Simulation summary

r2SCAN+rVV10 gives C14H16N2O6Zn (P-1, #2) an electron mass 22° off the a-axis of 0.94 m_e, an electron effective mass at 17° from [111] of 2.2 m_e and an electron effective mass at 28° from the b axis of 5.8 m_e.
r²SCAN predicts that the lanthanum platinum antimonide La2Pt6Sb (C2/m, #12) has an average volume per atom of 20 A^3/atom.
r²SCAN predicts that the platinum ruthenium oxide PtRuO4 (P21/c, #14) has a Bader volume averaged over Pt sites of 12.3 Å³, a Bader volume averaged over Ru sites of 10.7 Å³ and a Bader volume averaged over O sites of 10.3 Å³.
r2SCAN+U+rVV10 gives V3SeI3Br4 (P1, #1) an energy above the ground-state hull of 70 meV per atom, a theoretical density of 4.90 g/cm^3 and a ΔEf with SOC of -0.795 eV/atom.